We ran DFT-LDA on ZrCoSiGe (R3m, no. 160) and found that its DOS near E_F (about ±0.4 eV) is 0.574 states/eV per atom. We ran DFT (PBEsol) on the (10-10) surface plane of La₆IrCo (R-3, no. 148) (5.9 Å film) and found that its DOS near E_F (about ±0.2 eV) is 1.139 states/eV per atom.